Simulation summary

SrPbHfGeO6 (space group F-43m, No. 216) / r2SCAN / stabilisation energy of the self-trapped hole relative to the delocalised hole 0.30 eV / single-particle level of the hole polaron measured from the VBM 1.15 eV